Relaxed structures from a DFT study of OH adsorbed on Mo(110) precovered with 2.3 (EtCp) per nm²

They can include metastable forms and reference structures, such as a clean host or a free molecule. Learned potentials proposed many of the starting structures, and made any amorphous part.

A slab (C28H37Mo100O), relaxed in rev-vdW-DF2 with the first 50 atoms held:
166
Lattice="13.6343 0 0 -4.5448 12.8545 0 0 0 25" pbc="T T F"
Mo 0 0 6
Mo 2.727 0 6
Mo 5.454 0 6
Mo 8.181 0 6
Mo 10.907 0 6
Mo -0.909 2.571 6
Mo 1.818 2.571 6
Mo 4.545 2.571 6
Mo 7.272 2.571 6
Mo 9.998 2.571 6
Mo -1.818 5.142 6
Mo 0.909 5.142 6
Mo 3.636 5.142 6
Mo 6.363 5.142 6
Mo 9.089 5.142 6
Mo -2.727 7.713 6
Mo 0 7.713 6
Mo 2.727 7.713 6
Mo 5.454 7.713 6
Mo 8.181 7.713 6
Mo -3.636 10.284 6
Mo -0.909 10.284 6
Mo 1.818 10.284 6
Mo 4.545 10.284 6
Mo 7.272 10.284 6
Mo 0.909 1.286 8.226
Mo 3.636 1.286 8.226
Mo 6.363 1.286 8.226
Mo 9.089 1.286 8.226
Mo 11.816 1.286 8.226
Mo 0 3.856 8.226
Mo 2.727 3.856 8.226
Mo 5.454 3.856 8.226
Mo 8.181 3.856 8.226
Mo 10.907 3.856 8.226
Mo -0.909 6.427 8.226
Mo 1.818 6.427 8.226
Mo 4.545 6.427 8.226
Mo 7.272 6.427 8.226
Mo 9.999 6.427 8.226
Mo -1.818 8.998 8.226
Mo 0.909 8.998 8.226
Mo 3.636 8.998 8.226
Mo 6.363 8.998 8.226
Mo 9.089 8.998 8.226
Mo -2.727 11.569 8.226
Mo 0 11.569 8.226
Mo 2.727 11.569 8.226
Mo 5.454 11.569 8.226
Mo 8.181 11.569 8.226
Mo 5.464 0.025 10.439
Mo -0.901 2.565 10.409
Mo 7.292 2.573 10.431
Mo 0.894 5.122 10.447
Mo 6.357 5.13 10.445
Mo 2.737 7.713 10.414
Mo 8.204 7.728 10.441
Mo -3.648 10.315 10.447
Mo -0.913 10.28 10.436
Mo 7.254 10.29 10.437
Mo 6.376 12.837 10.428
Mo -0.002 0.02 10.458
Mo 1.833 2.553 10.466
Mo 4.537 2.592 10.463
Mo 10.012 2.555 10.459
Mo 9.07 5.148 10.462
Mo 11.793 5.142 10.462
Mo 3.61 5.154 10.472
Mo -2.704 7.706 10.453
Mo 0.026 7.698 10.471
Mo 5.461 7.69 10.466
Mo 1.807 10.292 10.485
Mo 4.541 10.274 10.479
Mo -1.8 12.846 10.474
Mo 3.654 12.845 10.474
Mo 5.439 3.874 12.536
Mo 4.532 6.449 12.54
Mo -1.799 8.973 12.542
Mo 0.903 8.991 12.529
Mo 0.914 1.233 12.588
Mo 6.365 1.248 12.616
Mo 9.097 1.258 12.587
Mo 11.831 1.366 12.63
Mo 8.186 3.802 12.551
Mo 0.017 3.9 12.595
Mo 10.872 3.88 12.57
Mo 9.102 8.942 12.604
Mo 3.709 9.015 12.586
Mo -2.73 11.514 12.564
Mo 3.668 1.307 12.714
Mo 2.676 3.838 12.715
Mo -0.897 6.389 12.717
Mo 7.257 6.355 12.73
Mo 9.997 6.442 12.724
Mo 1.855 6.475 12.704
Mo 6.473 8.907 12.666
Mo -0.04 11.544 12.722
Mo 5.539 11.591 12.727
Mo 8.191 11.557 12.705
Mo 2.646 11.627 12.764
O 4.022 10.658 14.083
C 12.968 0.508 14.511
C 10.613 0.239 14.588
C 5.279 1.046 14.643
C 1.115 4.155 14.635
C -0.109 5.041 14.63
C 9.215 7.78 14.638
C 8.004 8.672 14.639
C 6.464 0.11 14.668
C 4.071 0.186 14.73
C 2.281 5.067 14.733
C 0.394 6.435 14.722
C 8.693 6.387 14.743
C 6.826 7.777 14.709
C 1.349 11.587 14.741
C 6.728 11.73 14.681
C 11.702 1.261 14.754
C 8.193 11.928 14.801
H 0.283 0.959 14.88
C 1.837 6.441 14.922
C 7.247 6.399 14.945
C -0.099 11.648 14.938
H -2.747 10.618 14.974
H 3.128 0.563 15.145
H 10.499 3.824 15.089
H 5.874 8.109 15.143
H 4.003 10.716 15.062
H 9.702 0.419 15.18
H 5.33 1.958 15.246
H 7.194 3.586 15.184
H 3.235 4.744 15.166
H 9.293 5.585 15.181
H -0.211 7.239 15.158
H 1.876 10.769 15.245
H 7.303 0.383 15.321
H 1.097 3.255 15.259
H -0.959 4.749 15.252
H 10.065 8.078 15.262
H 8.03 9.559 15.272
H 6.284 10.938 15.297
H 5.431 5.428 15.518
H 8.792 11.393 15.541
H 3.624 7.436 15.561
H 2.183 8.453 15.56
H -0.508 9.675 15.655
C 2.545 7.437 15.803
C 11.686 2.205 15.931
H 12.631 2.772 15.934
C 6.467 5.517 15.894
C -0.783 10.715 15.909
H 9.547 2.623 15.977
C 10.507 3.16 15.981
C -2.297 10.847 15.967
C 7.053 4.134 16.137
H -2.608 11.862 16.26
H 8.027 4.199 16.64
H -2.734 10.141 16.69
H 6.388 3.532 16.775
H 11.696 1.597 16.861
H 10.542 3.8 16.878
H 6.397 6.045 16.868
H -0.371 10.911 16.921
C 2.339 7.147 17.297
H 2.723 6.149 17.558
H 1.27 7.174 17.558
H 2.862 7.888 17.921

A slab (C28H37Mo100O), relaxed in rev-vdW-DF2 with the first 50 atoms held:
166
Lattice="13.6343 0 0 -4.5448 12.8545 0 0 0 25" pbc="T T F"
Mo 0 0 6
Mo 2.727 0 6
Mo 5.454 0 6
Mo 8.181 0 6
Mo 10.907 0 6
Mo -0.909 2.571 6
Mo 1.818 2.571 6
Mo 4.545 2.571 6
Mo 7.272 2.571 6
Mo 9.998 2.571 6
Mo -1.818 5.142 6
Mo 0.909 5.142 6
Mo 3.636 5.142 6
Mo 6.363 5.142 6
Mo 9.089 5.142 6
Mo -2.727 7.713 6
Mo 0 7.713 6
Mo 2.727 7.713 6
Mo 5.454 7.713 6
Mo 8.181 7.713 6
Mo -3.636 10.284 6
Mo -0.909 10.284 6
Mo 1.818 10.284 6
Mo 4.545 10.284 6
Mo 7.272 10.284 6
Mo 0.909 1.286 8.226
Mo 3.636 1.286 8.226
Mo 6.363 1.286 8.226
Mo 9.089 1.286 8.226
Mo 11.816 1.286 8.226
Mo 0 3.856 8.226
Mo 2.727 3.856 8.226
Mo 5.454 3.856 8.226
Mo 8.181 3.856 8.226
Mo 10.907 3.856 8.226
Mo -0.909 6.427 8.226
Mo 1.818 6.427 8.226
Mo 4.545 6.427 8.226
Mo 7.272 6.427 8.226
Mo 9.999 6.427 8.226
Mo -1.818 8.998 8.226
Mo 0.909 8.998 8.226
Mo 3.636 8.998 8.226
Mo 6.363 8.998 8.226
Mo 9.089 8.998 8.226
Mo -2.727 11.569 8.226
Mo 0 11.569 8.226
Mo 2.727 11.569 8.226
Mo 5.454 11.569 8.226
Mo 8.181 11.569 8.226
Mo 0.011 0 10.414
Mo 5.476 0.017 10.441
Mo 4.524 2.577 10.443
Mo 7.258 2.603 10.448
Mo 9.993 2.569 10.437
Mo 3.649 5.123 10.431
Mo -1.809 5.167 10.439
Mo 0.021 7.714 10.429
Mo 5.461 7.707 10.408
Mo -0.913 10.271 10.443
Mo 7.257 10.264 10.447
Mo 1.813 2.56 10.479
Mo 12.713 2.579 10.486
Mo 0.927 5.132 10.476
Mo 9.107 5.133 10.475
Mo 6.361 5.16 10.46
Mo -2.734 7.735 10.464
Mo 2.741 7.696 10.456
Mo 8.194 7.694 10.468
Mo 1.803 10.29 10.455
Mo 4.524 10.285 10.461
Mo 9.973 10.296 10.473
Mo -1.811 12.831 10.465
Mo 6.389 12.84 10.472
Mo 3.66 12.852 10.452
Mo 9.11 1.264 12.541
Mo 11.81 1.278 12.529
Mo 0.916 8.944 12.538
Mo -1.827 9.014 12.54
Mo -2.738 11.592 12.538
Mo 6.367 1.234 12.609
Mo 0.985 1.301 12.587
Mo 8.173 3.805 12.568
Mo -0.905 6.393 12.62
Mo 1.821 6.397 12.589
Mo 7.274 6.376 12.592
Mo 4.563 6.508 12.624
Mo 3.603 9.017 12.567
Mo 6.38 9.043 12.595
Mo 3.746 1.187 12.674
Mo 5.459 3.844 12.713
Mo 10.864 3.835 12.725
Mo 2.807 3.879 12.727
Mo 10.028 6.45 12.715
Mo 9.041 8.979 12.714
Mo -0.002 11.492 12.713
Mo 5.47 11.53 12.719
Mo 2.738 11.587 12.712
Mo 8.22 11.617 12.706
Mo -0.086 3.914 12.764
O 1.289 2.942 14.08
C 5.654 5.669 14.543
C 6.487 0.086 14.634
C 5.239 0.93 14.647
C 3.301 5.364 14.59
C -1.98 6.192 14.649
C 7.475 9.292 14.635
C 6.255 10.184 14.633
C 12.251 3.873 14.742
C 3.981 4.011 14.686
C -0.803 5.247 14.671
C 10.44 5.341 14.733
C 8.646 10.199 14.731
C 1.474 11.529 14.715
C 6.765 11.575 14.728
C -0.447 12.844 14.737
C 5.442 4.229 14.813
C 4.374 6.404 14.755
C 10.804 3.944 14.94
H 6.592 6.132 14.917
C 0.032 11.481 14.924
C 8.208 11.573 14.925
H 8.15 2.922 14.981
H 3.202 9.011 15.015
H 1.274 2.999 15.059
H 9.498 5.723 15.147
H 3.134 0.283 15.167
H -0.86 3.051 15.245
H 2.39 5.527 15.189
H 9.599 9.871 15.164
H 2.095 10.743 15.154
H 6.165 12.382 15.167
H 7.325 0.406 15.262
H 5.24 1.82 15.28
H 3.543 3.21 15.292
H 0.04 5.512 15.319
H -1.92 7.104 15.253
H 7.453 8.391 15.259
H 5.405 9.894 15.255
H 6.044 3.689 15.547
H -1.724 10.415 15.538
H -3.632 12.57 15.539
H 13.1 0.722 15.59
H -0.24 9.464 15.587
H 10.387 1.976 15.664
H 2.167 7.838 15.849
C -0.652 10.466 15.805
C 8.93 12.559 15.807
C 10.115 3.018 15.915
C 4.308 7.369 15.916
C 3.143 8.347 15.905
C 8.601 3.155 15.972
H 5.258 7.929 15.954
H 8.293 4.172 16.26
H 8.163 2.454 16.699
H 3.147 8.99 16.801
H 10.528 3.215 16.926
H 4.272 6.776 16.855
C -0.497 10.789 17.299
C 8.764 12.242 17.3
H 9.165 11.244 17.535
H -0.937 11.77 17.537
H 0.565 10.818 17.585
H 7.702 12.253 17.588
H 0.207 0.122 17.923
H -0.998 10.031 17.92

A slab (C28H37Mo100O), relaxed in rev-vdW-DF2 with the first 50 atoms held:
166
Lattice="13.6343 0 0 -4.5448 12.8545 0 0 0 25" pbc="T T F"
Mo 0 0 6
Mo 2.727 0 6
Mo 5.454 0 6
Mo 8.181 0 6
Mo 10.907 0 6
Mo -0.909 2.571 6
Mo 1.818 2.571 6
Mo 4.545 2.571 6
Mo 7.272 2.571 6
Mo 9.998 2.571 6
Mo -1.818 5.142 6
Mo 0.909 5.142 6
Mo 3.636 5.142 6
Mo 6.363 5.142 6
Mo 9.089 5.142 6
Mo -2.727 7.713 6
Mo 0 7.713 6
Mo 2.727 7.713 6
Mo 5.454 7.713 6
Mo 8.181 7.713 6
Mo -3.636 10.284 6
Mo -0.909 10.284 6
Mo 1.818 10.284 6
Mo 4.545 10.284 6
Mo 7.272 10.284 6
Mo 0.909 1.286 8.226
Mo 3.636 1.286 8.226
Mo 6.363 1.286 8.226
Mo 9.089 1.286 8.226
Mo 11.816 1.286 8.226
Mo 0 3.856 8.226
Mo 2.727 3.856 8.226
Mo 5.454 3.856 8.226
Mo 8.181 3.856 8.226
Mo 10.907 3.856 8.226
Mo -0.909 6.427 8.226
Mo 1.818 6.427 8.226
Mo 4.545 6.427 8.226
Mo 7.272 6.427 8.226
Mo 9.999 6.427 8.226
Mo -1.818 8.998 8.226
Mo 0.909 8.998 8.226
Mo 3.636 8.998 8.226
Mo 6.363 8.998 8.226
Mo 9.089 8.998 8.226
Mo -2.727 11.569 8.226
Mo 0 11.569 8.226
Mo 2.727 11.569 8.226
Mo 5.454 11.569 8.226
Mo 8.181 11.569 8.226
Mo 4.56 2.583 10.447
Mo 10.005 2.581 10.432
Mo 0.891 5.129 10.449
Mo 6.361 5.136 10.439
Mo -2.714 7.724 10.447
Mo 0.009 7.684 10.444
Mo 8.196 7.739 10.442
Mo -3.612 10.297 10.424
Mo 1.826 10.27 10.404
Mo 3.628 12.83 10.44
Mo 9.093 12.836 10.437
Mo 2.714 0.007 10.454
Mo 5.429 0.002 10.46
Mo 10.887 0.013 10.473
Mo -0.905 2.574 10.484
Mo 1.837 2.584 10.454
Mo 7.299 2.553 10.472
Mo 9.076 5.144 10.474
Mo 11.799 5.134 10.468
Mo 3.614 5.164 10.462
Mo 2.729 7.724 10.466
Mo 5.477 7.688 10.479
Mo -0.896 10.272 10.476
Mo 4.567 10.255 10.468
Mo 7.264 10.298 10.469
Mo 11.804 1.234 12.533
Mo 5.485 3.842 12.521
Mo 8.21 3.846 12.547
Mo 8.17 11.593 12.55
Mo 10.925 3.926 12.632
Mo 4.546 6.364 12.573
Mo -0.853 6.517 12.61
Mo 3.655 8.921 12.589
Mo -1.807 8.993 12.592
Mo 9.112 8.989 12.591
Mo -2.674 11.585 12.591
Mo 0.018 11.568 12.565
Mo 2.744 11.579 12.574
Mo 0.861 1.241 12.682
Mo 6.401 1.237 12.704
Mo 9.123 1.31 12.726
Mo 0.019 3.806 12.659
Mo 2.668 3.781 12.662
Mo 1.84 6.359 12.748
Mo 7.252 6.399 12.737
Mo 9.98 6.461 12.689
Mo 0.938 9.05 12.669
Mo 6.414 9.005 12.728
Mo 5.386 11.537 12.729
Mo 3.708 1.311 12.764
O 12.219 3.881 14.316
C 2.128 0.49 14.542
C -0.326 7.955 14.512
C 1.532 2.778 14.611
C 0.251 6.546 14.628
C 9.273 7.852 14.627
C 2.033 8.09 14.586
C 8.069 8.76 14.635
C 3.782 11.809 14.633
C 2.555 12.689 14.614
C 7.59 1.232 14.724
C 3.045 2.661 14.659
C 8.743 6.462 14.718
C 6.885 7.868 14.735
C 4.942 12.727 14.749
C 3.395 1.228 14.847
C 0.973 1.401 14.806
H 12.231 3.039 14.811
C 0.802 8.909 14.78
C 9.032 1.244 14.945
C 1.704 6.667 14.853
H -2.497 12.297 14.896
H 4.63 5.551 15.05
C 7.3 6.485 14.95
H 2.99 8.489 14.974
H -0.304 5.749 15.136
H -1.259 8.18 15.055
H -0.388 11.456 15.11
H 6.977 2.023 15.174
H 3.641 3.399 15.206
H 1.057 3.572 15.204
H 9.335 5.656 15.169
H 5.938 8.221 15.162
H 8.112 9.665 15.25
H 8.061 12.308 15.151
H 1.69 12.385 15.209
H 5.882 12.408 15.213
H 10.124 8.135 15.256
H 3.759 10.904 15.25
H 4.079 0.898 15.632
H 9.464 3.239 15.626
H 6.873 4.501 15.64
H 2.245 6.068 15.589
H 10.788 2.089 15.806
C 9.695 2.196 15.904
C 6.629 5.542 15.923
C 0.088 1.114 16.001
H 12.887 1.838 16.038
C 5.119 5.707 16.037
C 0.76 9.83 15.976
H -1.378 10.286 15.999
H 1.711 10.388 16.018
C -0.407 10.804 16.006
C 8.618 12.551 16.079
H 9.417 11.802 16.189
H 4.842 6.71 16.397
H 4.691 4.972 16.736
H 0.678 1.314 16.921
H 7.078 5.706 16.924
H 0.736 9.204 16.892
H -0.371 11.451 16.897
H 7.933 12.441 16.933
C 9.291 1.932 17.362
H 8.208 2.07 17.501
H 9.538 0.9 17.657
H 9.812 2.619 18.046

A slab (C28H37Mo100O), relaxed in rev-vdW-DF2 with the first 50 atoms held:
166
Lattice="13.6343 0 0 -4.5448 12.8545 0 0 0 25" pbc="T T F"
Mo 0 0 6
Mo 2.727 0 6
Mo 5.454 0 6
Mo 8.181 0 6
Mo 10.907 0 6
Mo -0.909 2.571 6
Mo 1.818 2.571 6
Mo 4.545 2.571 6
Mo 7.272 2.571 6
Mo 9.998 2.571 6
Mo -1.818 5.142 6
Mo 0.909 5.142 6
Mo 3.636 5.142 6
Mo 6.363 5.142 6
Mo 9.089 5.142 6
Mo -2.727 7.713 6
Mo 0 7.713 6
Mo 2.727 7.713 6
Mo 5.454 7.713 6
Mo 8.181 7.713 6
Mo -3.636 10.284 6
Mo -0.909 10.284 6
Mo 1.818 10.284 6
Mo 4.545 10.284 6
Mo 7.272 10.284 6
Mo 0.909 1.286 8.226
Mo 3.636 1.286 8.226
Mo 6.363 1.286 8.226
Mo 9.089 1.286 8.226
Mo 11.816 1.286 8.226
Mo 0 3.856 8.226
Mo 2.727 3.856 8.226
Mo 5.454 3.856 8.226
Mo 8.181 3.856 8.226
Mo 10.907 3.856 8.226
Mo -0.909 6.427 8.226
Mo 1.818 6.427 8.226
Mo 4.545 6.427 8.226
Mo 7.272 6.427 8.226
Mo 9.999 6.427 8.226
Mo -1.818 8.998 8.226
Mo 0.909 8.998 8.226
Mo 3.636 8.998 8.226
Mo 6.363 8.998 8.226
Mo 9.089 8.998 8.226
Mo -2.727 11.569 8.226
Mo 0 11.569 8.226
Mo 2.727 11.569 8.226
Mo 5.454 11.569 8.226
Mo 8.181 11.569 8.226
Mo 0.007 0.009 10.422
Mo 5.461 0.002 10.442
Mo 3.635 5.113 10.437
Mo -1.808 5.163 10.437
Mo 0.021 7.722 10.423
Mo 5.459 7.704 10.407
Mo -0.918 10.27 10.445
Mo 7.26 10.261 10.449
Mo 8.188 0.009 10.484
Mo 1.814 2.561 10.466
Mo 4.536 2.554 10.457
Mo 7.253 2.602 10.467
Mo 9.983 2.572 10.457
Mo 12.711 2.586 10.47
Mo 0.922 5.143 10.454
Mo 9.115 5.147 10.46
Mo 6.366 5.162 10.458
Mo -2.732 7.736 10.467
Mo 2.74 7.699 10.459
Mo 8.195 7.693 10.472
Mo 1.803 10.295 10.453
Mo 4.522 10.287 10.459
Mo 9.972 10.296 10.474
Mo -1.806 12.836 10.463
Mo 6.385 12.837 10.462
Mo 0.917 1.302 12.543
Mo 11.821 1.288 12.544
Mo 0.924 8.94 12.53
Mo -1.844 9.001 12.543
Mo -2.748 11.573 12.535
Mo 9.184 1.237 12.577
Mo 8.119 3.814 12.593
Mo 7.297 6.343 12.593
Mo -0.904 6.41 12.594
Mo 1.826 6.405 12.593
Mo 4.551 6.514 12.65
Mo 3.608 9.027 12.573
Mo 6.364 9.039 12.585
Mo 3.695 1.237 12.679
Mo 6.346 1.24 12.719
Mo -0.009 3.882 12.703
Mo 2.745 3.891 12.662
Mo 5.393 3.889 12.703
Mo 10.905 3.854 12.719
Mo 10.026 6.414 12.715
Mo 9.029 8.965 12.717
Mo -0.043 11.507 12.678
Mo 5.456 11.549 12.717
Mo 2.708 11.562 12.696
Mo 8.213 11.606 12.714
O 7.928 2.182 14.014
C 3.293 5.418 14.542
C 3.911 4.03 14.646
C -0.726 5.305 14.641
C 5.65 5.623 14.559
C -1.947 6.184 14.645
C 7.468 9.265 14.629
C 6.246 10.153 14.627
C 1.818 12.77 14.642
C 5.163 0.835 14.679
C -1.225 3.905 14.706
C 10.52 5.273 14.736
C 8.634 10.178 14.736
C 1.287 11.387 14.718
C 6.75 11.546 14.729
C -0.565 12.798 14.73
C 5.379 4.187 14.808
C 4.404 6.407 14.77
C 10.961 3.893 14.931
H 6.606 6.044 14.934
C -0.149 11.416 14.904
C 8.19 11.55 14.934
H 8.01 2.115 14.984
H 3.016 0.273 15.133
H -0.617 3.106 15.148
H 2.373 5.622 15.112
H 3.295 9.036 15.062
H 1.869 10.561 15.13
H 3.413 3.245 15.228
H 9.569 5.593 15.18
H -1.926 7.099 15.245
H 7.448 8.362 15.248
H 9.583 9.849 15.175
H 5.395 9.861 15.246
H 6.145 12.349 15.167
H 7.225 0.17 15.273
H 0.12 5.606 15.267
H 5.198 1.695 15.356
H -1.974 10.403 15.397
H 5.953 3.617 15.546
H -0.536 9.383 15.45
H 13.1 0.708 15.57
H 10.412 1.921 15.621
H -3.654 12.528 15.593
C -0.912 10.392 15.704
C 8.899 12.542 15.82
C 10.313 2.975 15.939
C 4.35 7.352 15.947
H 2.222 7.877 15.87
C 3.209 8.361 15.94
H 9.233 3.208 15.97
H 5.312 7.887 16.006
H 3.224 8.99 16.845
H 4.286 6.744 16.874
C -0.803 10.634 17.216
C 8.673 12.26 17.313
H 11.956 2.893 17.378
C 10.888 3.152 17.352
H 0.246 10.594 17.545
H -1.204 11.623 17.485
H 9.041 11.259 17.583
H 7.601 12.304 17.562
H 10.787 4.196 17.687
H -1.367 9.873 17.778
H 0.109 0.143 17.939
H 10.365 2.507 18.075
